reaction CdBr<sub>2</sub>(g) → CdBr(g) + Br(g) / CCSD(T)//ωB97X-D3(BJ) (remark: not checked against measurements) / energy required to break the bond at T = 0 K: 3.39 eV